Computed values

gaseous AlH3(NH3), name: amminetrihydridoaluminium
functional: ωB97M-V without VV10//ωB97X-D3(BJ)
permanent electric dipole moment: 5.40 D

gaseous ZnMe(NEt2), name: (diethylamido)(methyl)zinc
functional: B2GP-PLYP-D3(BJ)//ωB97X-D3(BJ)
remark: not checked against measurements
vertical IP: 7.40 eV
adiabatic IE: 7.19 eV

NH₂/NH-terminated amorphous Si₃N₄ (4.3 NH₂/nm², 4.3 NH/nm²), reaction N-H* + MoO2Cl2 → N-MoO2Cl* + HCl at a full inhibitor layer of butanoic acid (bound by nPrCOOH + NH2* → C4H7O2* + NH3; 4.3 per nm²), less one molecule per cell,, 1.16 nm² cell
functional: HSE06-D3(BJ)//r2SCAN+rVV10
remark: not checked against measurements; its edge-sharing tetrahedra may be unusually reactive; one patch of a glass that a learned potential made; the slab has a lower form
apparent activation energy relative to the separated reactants: 0.47 eV
activation barrier from the adsorbed state: 1.35 eV
adsorbed-product state energy with respect to the isolated reactants: 0.15 eV
energy of the separated products relative to the separated reactants: 0.36 eV

oxidation of the Ge–Ge bond in the germanium cluster model GeH(GeH₃)F–GeH₃ by peracetic acid in aqueous solution, 3 further explicit waters, etchant at 1 mol/L, multistep oxidation
functional: ωB97M-V/SMD//B3LYP-D4
remark: this method missed its lab check; in ωB97M-V/SMD it lies below a neighboring minimum, so is no barrier from that side
Gibbs energy change at 25 °C on going from the separated reactants to transition state 1 (Ge-O formation accompanied by 2 H transfers): 59.9 kJ/mol

gas-phase ion-pair formation e⁻ + ZnHPh → ZnH⁺ + Ph⁻ + e⁻
functional: PBE0-D3(BJ)//ωB97X-D3(BJ)
remark: not checked against measurements
thermodynamic threshold energy at 0 K: 10.38 eV

MgO (Fm-3m, No. 225), N on the O site (NO), neutral, 1 unpaired electron
functional: HSE06
on-site spring constant k_min of nitrogen in the most compliant direction: 12.4 eV/Å²
intermediate principal value of the onsite force-constant tensor Φii of the nitrogen atom: 14.3 eV/Å²
on-site IFC of N (stiffest axis): 14.3 eV/Å²

amorphous In-Ga-Zn-O (In:Ga:Zn = 2:1:1), In atom (bonded to 6 O; 3.39 Å from the defect) at interstitial H (charge -1; as a hydroxyl; nearest metals In at 2.7 Å, In at 2.8 Å, In at 2.9 Å, Ga at 2.9 Å and Ga at 2.9 Å)
functional: r2SCAN
remark: such values missed their lab check, which had only other elements; a learned potential made the glass; metals trap two of the electrons, and in HSE06 such forms are almost never as stable as charge +1; includes a lasting rearrangement of the glass; the sign means little, as η is near 1
¹¹⁵In quadrupolar coupling constant C_Q: -154 MHz
quadrupole asymmetry parameter η: 0.99

free-standing cubic (P-43m) ZrO₂(111) slab with 5 cation layers, with 2 × (O replaced by NH) on each face per 45 Å² cell
functional: r2SCAN on r2SCAN+rVV10 geometries
remark: not checked against measurements; the film left that phase as it relaxed, and what it became depends on the search
surface excess energy per unit area, averaged over the top and bottom surfaces and referenced to the crystal and free NH₃ and H₂O at 0 K: 1.861 J/m^2
E_form referenced to monoclinic P21/c bulk and free molecular NH₃ and H₂O at 0 K: 636.3 meV per cation

an extra La atom in hydrogenated amorphous silicon, with 10% H, charge +2, Fermi level at mid-gap, mean over cells' lowest sites
functional: HSE06 on r2SCAN geometries
remark: not checked against measurements; a learned potential made the glass; charge or spin leaves the guest in some cells; an electronic state is unsure; the glass settled further in some cells
insertion energy relative to an isolated La atom: -5.08 eV

reaction Ta(N(CH3)2)4(NH2)* → Ta(N(CH3)2)4(NH)* + H* on N-terminated ε-TaN(10-11)
functional: r2SCAN+rVV10//rev-vdW-DF2
remark: this method puts whole depositions too far uphill
surface reaction energy ΔE, each adsorbate in its own cell: -1.60 eV

theta-Al2O3 (C2/m), interstitial H, in its lowest form at each charge
functional: DD-r2SCAN
remark: not checked against measurements
transition level (1+/1-) above Ev: 5.55 eV
linear pressure coefficient of ε(+1/-1) − E_VBM: 9 meV/GPa
∂(E_CBM − ε(+1/-1))/∂P: 36 meV/GPa

Ti at the coincidence interface of Ru(0001) with N-terminated wurtzite AlN(000-1), one solute atom per 0.76 nm², matched at 4:3 surface cells, rotated by 30°, AlN strained by 0.5% and 0.5%
functional: RPBE
remark: the same calculation in r2SCAN missed its lab check; an idealized interface, with no sites tried inside the AlN; includes a transfer of charge that parted faces wouldn't have
free-surface minus interface segregation energy per solute atom (Rice-Wang, negative = embrittling), with the solute on the AlN fracture surface: -2.87 eV

cubic perovskite SrTiO₃, C on the Ti site (CTi), with the pure elements as reservoirs
functional: rev-vdW-DF2 with HSE06 band edges
remark: not checked against measurements
formation energy (EF = Eg/2): 7.18 eV
favoured charge state with the Fermi energy at the middle of the band gap: 0.00 e

a free-standing (001) film of 2 cation layers cut from β (C2/m) Ga2O3, indexed on a 12.2 × 3.0 × 5.8 Å cell, bare
functional: r2SCAN+rVV10
remark: not checked against measurements; the film left that phase as it relaxed, and what it became depends on the search
average bond length d_avg of surface O coordinated to 2 metal atoms: 1.80 Å
average q_Bader of surface O bound to 2 cations: -1.23 e
average bond length d_avg of surface O coordinated to 3 metal atoms: 1.92 Å
average q_Bader of surface O bound to 3 cations: -1.28 e

e + RuFCl → Cl + RuF+ + 2e (dissociative ionization, gas phase)
functional: B2GP-PLYP-D3(BJ)//ωB97X-D3(BJ)
remark: not checked against measurements
thermodynamic threshold energy at 0 K: 12.44 eV

TiO₂:Al,F (rutile, 1 Al_Ti + 1 F_O in 8 f.u.), lowest arrangement found, (110) film at -2% biaxial strain, space group Cm, the ideal rutile cell's axes a ≤ b
functional: LDA
remark: the same calculation in r2SCAN+rVV10 missed its lab check; the cell is polar, so this may be a frozen ferroelectric's response; r2SCAN+rVV10 missed a lab check of how strain shifts anatase's soft mode; undoped rutile TiO2 comes out much too soft
wavenumber of the soft transverse optical phonon polarised along a: 76 1/cm
frequency of the soft mode polarized along b: 76 1/cm
frequency of the c-polarised soft phonon: 288 1/cm
proportion of the ionic dielectric response along a arising from the soft phonon: 0.24
soft-mode share of the b-axis lattice permittivity: 0.24
proportion of the ionic dielectric response along c arising from the soft phonon: 0.54

amorphous SiO₂/amorphous InGaZnO₄ heterostructure, O vacancy (charge +2; 1.3 Å into the amorphous InGaZnO4 from the interface; nearest its centre are In at 2.1 Å, O at 2.6 Å and O at 2.8 Å) in a stack
functional: PBEsol on HSE06 geometries
remark: atoms' shifts narrowly missed their lab check; one small model of the interface; includes a wider rearrangement of the stack; atoms move off their sites
initial-state Si 2p BE shift due to the defect for the atom with the higher of 2 distinct values 3.4 Å from its center: 0.70 eV
defect-induced In 3d BE shift in the initial-state approximation (one atom, 3.4 Å from the defect center): 1.28 eV

zinc-blende GaP, Ru on the Ga site (RuGa), net spin 2 μB at charge -1 and 3 μB at charge -2
functional: HISS
remark: the spin is unsure; such barriers missed their lab check, and real ones can be far lower
classical barrier for electron capture at charge state -1 (configuration-coordinate diagram): 0.17 eV
Marcus barrier for electron capture in charge state -1: 0.15 eV

CoSi(100) surface step SiCH₂CHCH₂(a) → CH₂CHCH₂(a) + Si(a) (Co/Si-terminated face)
functional: RPBE//rev-vdW-DF2
Ea from the adsorbed reactant: 0.86 eV

gaseous GaMe2(OCH2CF3)⁻, doublet, anion of: dimethyl(2,2,2-trifluoroethoxo)gallium
functional: ωB97X-D3(BJ)
maximum Hirshfeld spin population on a single CH3 ligand: 0.11
Hirshfeld spin population on the 2,2,2-trifluoroethoxo ligand: 0.08

CH₃CH(CH₃)NCHCH₃(a) → CH₃CH(CH₃)NCCH₃(a) + H(a) on the Si-terminated (111) face of CoSi₂
functional: optB88-vdW//rev-vdW-DF2
remark: the same calculation in rev-vdW-DF2 missed its lab check; the barrier may be too low, as DFT didn't follow the whole path
Ea from the adsorbed reactant: 0.61 eV
energy of the activated complex relative to the reactant in the gas phase: -0.67 eV

4H-SiC(0001), with one H on each top Si atom, after adsorbing 8.1 H per nm², reaction 1/2 H2(g) → H(surface), 0.98 nm² cell
functional: RPBE//r2SCAN+rVV10
remark: r2SCAN+rVV10 missed its lab check on metals; a rebuilt layer, which a real surface needn't reach; on the hexagonally stacked one of this polytype's two terraces
average reaction energy from zero to this coverage: 0.14 eV
mean energy change of the reaction on going from 6.1 nm⁻² to this coverage: -0.20 eV

wurtzite-structure (B4) CoO(0001) with 5.7 bridging OH per nm², standing in for the native oxide of cobalt, reaction Ru(tmm)(CO)3 → Ru(tmm)(CO)2* + CO (Ru(tmm)(CO)3 = tricarbonyl(trimethylenemethane)ruthenium) at a full inhibitor layer of acetic acid (bound by AcOH + OH* → C2H3O2* + H2O; 5.7 per nm²), 1.40 nm² cell
functional: optB88-vdW//r2SCAN+rVV10
remark: not checked against measurements; from a constrained structure, not a true saddle; this method nearly closes the oxide's gap
apparent activation energy relative to the separated reactants: 4.72 eV
activation barrier from the adsorbed state: 5.28 eV
change in transition-state energy on inhibition, inhibited minus uninhibited, most favourable site on each surface: 4.09 eV

gaseous IrCp(CO)(CNMe), name: carbonyl(cyclopentadienyl)(methyl isocyanide)iridium
functional: B2GP-PLYP-D3(BJ)//ωB97X-D3(BJ)
remark: not checked against measurements; the ion is at best metastable; a dipole-bound anion wouldn't show in this basis
EA_ad: -0.10 eV